{"compound": "aqueous cleavage of the Si-O bond of Si(OH)2-O in the ring Si(OH)2O(SiH2O) (a cluster model of strained SiO2) by two HF", "system": "3 further explicit waters, etchant at 1 mol/L, its parts already together, associative path", "method": "ωB97M-V/C-PCM//B3LYP-D4", "remark": "this method missed its lab check", "G_rel of the reactant complex (RC) at 25 °C, with the infinitely separated reactants set to zero [kJ mol⁻¹]": 28.6, "ΔG‡(TS1) relative to separated reactants (Si–F formation + 4 H transfers, 25 °C) [kJ mol⁻¹]": 41.1, "ΔG_IM relative to the sum of the isolated reactants (adduct intermediate, T = 25 °C) [kJ mol⁻¹]": -6.4, "Gibbs free energy change from the separated reactants to the product complex at 25 °C [kJ mol⁻¹]": -95.9}
{"compound": "the aqueous cleavage of the Ge-Ge bond of GeH2(GeH3)-GeH3 (a cluster model of germanium) by water", "system": "6 further explicit waters, in pure water, direct path with no adduct", "method": "LC-ωPBE-D3(BJ)/SMD//B3LYP-D4", "remark": "this method missed its lab check", "G_rel of the reactant complex (RC) at 25 °C, with the infinitely separated reactants set to zero [kJ mol⁻¹]": 14.7, "G_rel of the intermediate after bond scission and attachment of a new group to the center (25 °C, reference: separated reactants) [kJ mol⁻¹]": 171.5, "Gibbs free energy change from the separated reactants to the product complex at 25 °C [kJ mol⁻¹]": 40.2}
{"compound": "the aqueous cleavage of the Cd-S bond of Cd(OH)(H2O)2-SH (a cluster model of CdS) by HBr", "system": "3 further explicit waters, etchant at 1 mol/L, its parts already together, a path on which the metal first binds the new group", "method": "r²SCAN-D4/SMD//B3LYP-D4", "remark": "this method missed its lab check; includes the metal's uptake of water; the metal may hold too few waters", "G_rel of the reactant complex (RC) at 25 °C, with the infinitely separated reactants set to zero [kJ mol⁻¹]": -66.5, "ΔG of TS1 for Cd-Br bond formation at 25 °C with respect to the separate reactants [kJ mol⁻¹]": -59.7, "Gibbs energy with respect to the infinitely separated reactants of the intermediate with the bond intact and a new group other than water coordinated to the metal at 25 °C [kJ mol⁻¹]": -86.8, "G_rel(TS2) at 25 °C (Cd–S bond rupture, isolated reactants = 0) [kJ mol⁻¹]": -33.0, "Gibbs free energy change from the separated reactants to the product complex at 25 °C [kJ mol⁻¹]": -44.7}
{"compound": "Ga–N bond cleavage in GaCl2(H2O)-NHGa(OH)2(H2O) (a cluster model of GaN) by HF together with H3O⁺ in aqueous solution", "system": "3 further explicit waters, etchant at 1 mol/L, its parts already together, a path on which the metal first binds the new group", "method": "r²SCAN-D4/SMD//B3LYP-D4", "remark": "this method missed its lab check; includes the metal's uptake of water; the metal may hold too few waters; forms with a further bridge, which can be much lower, were left out", "G_rel of the reactant complex (RC) at 25 °C, with the infinitely separated reactants set to zero [kJ mol⁻¹]": -44.1, "ΔG of TS1 for Ga-F bond formation at 25 °C with respect to the separate reactants [kJ mol⁻¹]": -28.7, "Gibbs energy with respect to the infinitely separated reactants of the intermediate with the bond intact and a new group other than water coordinated to the metal at 25 °C [kJ mol⁻¹]": -41.8, "G_rel(TS2) at 25 °C (Ga–N bond rupture, isolated reactants = 0) [kJ mol⁻¹]": 20.4, "Gibbs free energy change from the separated reactants to the product complex at 25 °C [kJ mol⁻¹]": -71.2}
{"compound": "Zr–O bond cleavage in Zr(OH)3-OZr(OH)3 (a cluster model of ZrO2) by HF in aqueous solution", "system": "6 further explicit waters, etchant at 1 mol/L, a path on which the metal first binds the new group", "method": "r²SCAN-D4/SMD//B3LYP-D4", "remark": "this method missed its lab check; includes the metal's uptake of water; the metal may hold too few waters; forms with a further bridge, which can be much lower, were left out", "G_rel of the reactant complex (RC) at 25 °C, with the infinitely separated reactants set to zero [kJ mol⁻¹]": -103.9, "ΔG of TS1 for Zr-F bond formation at 25 °C with respect to the separate reactants [kJ mol⁻¹]": -75.3, "G_rel of the 1st intermediate (intact bond, new metal-bound group other than H2O, T = 25 °C, referenced to separated reactants) [kJ mol⁻¹]": -126.1, "free energy of the second transition state (2 hydrogen transfers) with respect to the isolated reactants at 25 °C [kJ mol⁻¹]": -111.0, "Gibbs free energy change at 25 °C from the separated reactants to the second intermediate, with the bond intact and a new non-water ligand on the metal center [kJ mol⁻¹]": -129.9, "free energy at 25 °C of the third activated complex (2 hydrogen transfers) with the separated reactants taken as zero [kJ mol⁻¹]": -95.6}
{"compound": "reaction Si(SiH3)2(OH)-SiH3 + OH⁻ (Si-Si cleavage, aqueous, Si cluster model)", "system": "4 further explicit waters, etchant at 1 mol/L, associative path", "method": "PBE0-D3(BJ)/SMD//B3LYP-D4", "remark": "this method missed its lab check", "G_rel of the reactant complex (RC) at 25 °C, with the infinitely separated reactants set to zero [kJ mol⁻¹]": -17.8, "Gibbs free energy difference ΔG at 25 °C of transition state 1 (Si-O formation accompanied by H transfer) with respect to the sum of the isolated reactants [kJ mol⁻¹]": 28.9, "G(first intermediate, adduct) − G(separated reactants) at 25 °C [kJ mol⁻¹]": 16.1, "Gibbs energy change from the separated reactants to transition state 2 (Si–Si bond scission) at 25 °C [kJ mol⁻¹]": 35.8, "ΔG of the second intermediate vs. separated reactants (bond broken, new group bound to the center, 25 °C) [kJ mol⁻¹]": 8.6, "ΔG(separated reactants → H-transfer TS3) at 25 °C [kJ mol⁻¹]": 8.6}
{"compound": "the aqueous oxidation of the Ge-Ge bond of GeH(OH)2-GeH3 (a cluster model of germanium) by H2O2 with HF", "system": "3 further explicit waters, etchant at 1 mol/L, its parts already together, multistep oxidation", "method": "r²SCAN-D4/SMD//B3LYP-D4", "remark": "this method missed its lab check", "G_rel of the reactant complex (RC) at 25 °C, with the infinitely separated reactants set to zero [kJ mol⁻¹]": 17.1, "Gibbs free energy difference ΔG at 25 °C of transition state 1 (Ge-O formation accompanied by H transfer) with respect to the sum of the isolated reactants [kJ mol⁻¹]": 91.7, "G(first intermediate, adduct) − G(separated reactants) at 25 °C [kJ mol⁻¹]": 36.9, "ΔG_TS2 relative to the free reactants (Ge-F bond forming, T = 25 °C) [kJ mol⁻¹]": 77.5, "ΔG(separated reactants → adduct Int2) at 25 °C [kJ mol⁻¹]": 60.5, "Gibbs energy of the third transition state relative to the separated reactants (Ge-O forms, Ge-Ge breaks, O-O breaks and 2 H transfers, 25 °C) [kJ/mol]": 65.7}
{"compound": "aqueous cleavage of the Si-O bond of Si(OH)3-OB(OH)3⁻ (a cluster model of borosilicate glass) by HO2⁻ (keeping its O-O bond)", "system": "3 further explicit waters, etchant at 1 mol/L, associative path", "method": "ωB97M-V/C-PCM//B3LYP-D4", "remark": "this method missed its lab check; continuum solvation is poor at so high a charge", "G_rel of the reactant complex (RC) at 25 °C, with the infinitely separated reactants set to zero [kJ mol⁻¹]": -5.2, "ΔG of TS1 for Si-O bond formation at 25 °C with respect to the separate reactants [kJ mol⁻¹]": 31.1, "ΔG_IM relative to the sum of the isolated reactants (adduct intermediate, T = 25 °C) [kJ mol⁻¹]": 20.0, "ΔG(separated reactants → TS2) for Si–O bond cleavage with 2 transfers of H at 25 °C [kJ mol⁻¹]": 55.3, "Gibbs free energy change from the separated reactants to the product complex at 25 °C [kJ mol⁻¹]": 13.4}
{"compound": "H2F3⁻-induced splitting of the Si–N bond of the water-solvated silicon nitride cluster Si(NHSiH3)(NH2)2-NH2", "system": "3 further explicit waters, etchant at 1 mol/L, associative path", "method": "r²SCAN-D4/SMD//B3LYP-D4", "remark": "this method missed its lab check", "G_rel of the reactant complex (RC) at 25 °C, with the infinitely separated reactants set to zero [kJ mol⁻¹]": -15.7, "ΔG of TS1 for Si-F bond formation at 25 °C with respect to the separate reactants [kJ mol⁻¹]": 10.4, "G(first intermediate, adduct) − G(separated reactants) at 25 °C [kJ mol⁻¹]": -53.9, "ΔG(separated reactants → adduct Int2) at 25 °C [kJ mol⁻¹]": -55.2, "free energy of the second transition state (Si–N bond breaking and hydrogen transfer) with respect to the isolated reactants at 25 °C [kJ mol⁻¹]": -28.0, "Gibbs free energy change from the separated reactants to the product complex at 25 °C [kJ mol⁻¹]": -111.9}
{"compound": "reaction Si(SiH3)3-SiH3 + NH2O⁻ (Si-Si cleavage, aqueous, Si cluster model)", "system": "3 further explicit waters, etchant at 1 mol/L, associative path", "method": "LC-ωPBE-D3(BJ)/SMD//B3LYP-D4", "remark": "this method missed its lab check", "G_rel of the reactant complex (RC) at 25 °C, with the infinitely separated reactants set to zero [kJ mol⁻¹]": 30.1, "ΔG of TS1 for Si-O bond formation at 25 °C with respect to the separate reactants [kJ mol⁻¹]": 41.6, "G(first intermediate, adduct) − G(separated reactants) at 25 °C [kJ mol⁻¹]": 29.7, "Gibbs energy change from the separated reactants to transition state 2 (Si–Si bond scission) at 25 °C [kJ mol⁻¹]": 101.1, "ΔG of the second intermediate vs. separated reactants (bond broken, new group bound to the center, 25 °C) [kJ mol⁻¹]": 78.1, "ΔG(separated reactants → H-transfer TS3) at 25 °C [kJ mol⁻¹]": 107.2}
{"compound": "Si(OSiH3)F2–OSiH3 + H2O (aqueous Si–O cleavage, SiO2 cluster model)", "system": "1 further explicit water, in pure water, associative path", "method": "ωB97M-V/SMD//B3LYP-D4", "remark": "this method missed its lab check", "G_rel of the reactant complex (RC) at 25 °C, with the infinitely separated reactants set to zero [kJ mol⁻¹]": 19.9, "ΔG of TS1 for Si-O bond formation at 25 °C with respect to the separate reactants [kJ mol⁻¹]": 35.2, "G(first intermediate, adduct) − G(separated reactants) at 25 °C [kJ mol⁻¹]": 32.6, "free energy of the second transition state (2 hydrogen transfers) with respect to the isolated reactants at 25 °C [kJ mol⁻¹]": 71.4, "ΔG(separated reactants → adduct Int2) at 25 °C [kJ mol⁻¹]": 44.3, "relative Gibbs energy of TS3 (Si-O scission, 25 °C, separated reactants = 0) [kJ mol⁻¹]": 45.0}
{"compound": "aqueous reaction of H3PO4 with Si(OH)3–NHSiH3 (a molecular model of silicon nitride) to cleave the Si–N linkage", "system": "no further explicit waters, etchant at 1 mol/L, associative path", "method": "DLPNO-CCSD(T)/CBS//B3LYP-D4 plus ωB97M-V/SMD solvation", "remark": "this method missed its lab check", "G_rel of the reactant complex (RC) at 25 °C, with the infinitely separated reactants set to zero [kJ mol⁻¹]": 21.0, "ΔG of TS1 for Si-O bond formation at 25 °C with respect to the separate reactants [kJ mol⁻¹]": 34.8, "ΔG_IM relative to the sum of the isolated reactants (adduct intermediate, T = 25 °C) [kJ mol⁻¹]": -5.2, "G_rel(TS2) at 25 °C (Si–N bond rupture, isolated reactants = 0) [kJ mol⁻¹]": 7.6, "Gibbs free energy change from the separated reactants to the product complex at 25 °C [kJ mol⁻¹]": -43.7}
{"compound": "aqueous cleavage of the Si-O bond of SiF3-OAl(OH)3⁻ (a cluster model of a silicate of Al) by HF with H3O⁺", "system": "3 further explicit waters, etchant at 1 mol/L, its parts already together, associative path", "method": "r²SCAN-D4/SMD//B3LYP-D4", "remark": "this method missed its lab check; includes the metal's uptake of water; the metal may hold too few waters; forms with a further bridge, which can be much lower, were left out", "G_rel of the reactant complex (RC) at 25 °C, with the infinitely separated reactants set to zero [kJ mol⁻¹]": -45.1, "ΔG of TS1 for Si-F bond formation at 25 °C with respect to the separate reactants [kJ mol⁻¹]": -27.6, "G(first intermediate, adduct) − G(separated reactants) at 25 °C [kJ mol⁻¹]": -48.9, "ΔG of TS2 vs. separated reactants (H transfer, 25 °C) [kJ mol⁻¹]": -35.2, "ΔG(separated reactants → adduct Int2) at 25 °C [kJ mol⁻¹]": -38.6, "ΔG(TS3, Si–O formation) vs. separated reactants at 25 °C [kJ mol⁻¹]": -20.1}
{"compound": "oxidation of the Al–P bond in the AlP cluster model AlCl2(H2O)-PH2 by H2O2 in aqueous solution", "system": "3 further explicit waters, etchant at 1 mol/L, multistep oxidation", "method": "ωB97M-V/C-PCM//B3LYP-D4", "remark": "this method missed its lab check; includes the metal's uptake of water; the metal may hold too few waters", "G_rel of the reactant complex (RC) at 25 °C, with the infinitely separated reactants set to zero [kJ mol⁻¹]": -13.6, "Gibbs free energy of TS1 relative to the separated reactants (3 H transfers) at 25 °C [kJ mol⁻¹]": 19.2, "free energy of the first intermediate with respect to the isolated reactants, bond intact and no new non-aqua group on the metal, 25 °C [kJ mol⁻¹]": -82.7, "ΔG_TS2 relative to the free reactants (Al-O bond forming, T = 25 °C) [kJ mol⁻¹]": -50.2, "Gibbs free energy change at 25 °C from the separated reactants to the second intermediate, with the bond intact and a new non-water ligand on the metal center [kJ mol⁻¹]": -69.8, "free energy at 25 °C of the third activated complex (2 hydrogen transfers) with the separated reactants taken as zero [kJ mol⁻¹]": -43.2}
{"compound": "aqueous-phase H3PO4 attack cleaving the Hf–N linkage of the Hf(OH)3-NHHf(OH)3 cluster representing an oxidized hafnium nitride surface", "system": "3 further explicit waters, etchant at 1 mol/L, a path on which the metal first binds the new group", "method": "ωB97M-V/SMD//B3LYP-D4", "remark": "this method missed its lab check; includes the metal's uptake of water; the metal may hold too few waters; forms with a further bridge, which can be much lower, were left out", "G_rel of the reactant complex (RC) at 25 °C, with the infinitely separated reactants set to zero [kJ mol⁻¹]": -178.8, "ΔG of TS1 for Hf-O bond formation at 25 °C with respect to the separate reactants [kJ mol⁻¹]": -158.7, "G_rel of the 1st intermediate (intact bond, new metal-bound group other than H2O, T = 25 °C, referenced to separated reactants) [kJ mol⁻¹]": -211.6, "ΔG_TS2 relative to the free reactants (Hf-O bond forming, T = 25 °C) [kJ mol⁻¹]": -194.0, "Gibbs free energy change at 25 °C from the separated reactants to the second intermediate, with the bond intact and a new non-water ligand on the metal center [kJ mol⁻¹]": -232.3}
{"compound": "the aqueous cleavage of the Si-O bond of SiF3-OSi(OH)3 (a cluster model of SiO2) by F⁻", "system": "6 further explicit waters, etchant at 1 mol/L, associative path", "method": "ωB97M-V/C-PCM//B3LYP-D4", "remark": "this method missed its lab check", "G_rel of the reactant complex (RC) at 25 °C, with the infinitely separated reactants set to zero [kJ mol⁻¹]": -6.3, "ΔG of TS1 for Si-F bond formation at 25 °C with respect to the separate reactants [kJ mol⁻¹]": 6.0, "G(first intermediate, adduct) − G(separated reactants) at 25 °C [kJ mol⁻¹]": -49.2, "ΔG_TS2 relative to the free reactants (Si-O bond forming, T = 25 °C) [kJ mol⁻¹]": -31.4, "ΔG(separated reactants → adduct Int2) at 25 °C [kJ mol⁻¹]": -48.4, "ΔG(INT3, adduct) vs. separated reactants at 25 °C [kJ mol⁻¹]": -20.1}